Computed values

1. ordered Sc1.5In0.5TiZnN (space group Fmmm): PBEsol (remark: doubtful: the cell and its end members may not have kept one structure) ΔH_mix relative to Sc2TiZnN (P4/mmm) and In2TiZnN (P4/mmm) -9.635 meV atom⁻¹